Simulation summary

[r2SCAN+rVV10] Tl₂Mg₃C₄N₈ (C2/m): formation energy = -0.53 eV per atom
[r2SCANh] RhLi₂K (Fm3̄m): formation energy = 0.35 eV per atom
[r²SCAN] PdGd₄Te₄ (R3m): formation energy = -1.39 eV per atom
[r²SCAN] Rh₄RuEu₂B₄ (Fmmm): formation energy = -0.65 eV per atom
[r2SCAN+U+rVV10] NbMnBr₆ (Pnnm): formation energy = -1.09 eV per atom
[r²SCAN] Zn₆Ag₂Pt₉Ba₂ (R3̄m): formation energy = -0.60 eV per atom
[GGA-PBE] ZnSr₂F₆ (I4/mmm): formation energy = -3.29 eV per atom
[r²SCAN] Al₃Cr₄Lu₂C₃ (C2/m): formation energy = -0.38 eV per atom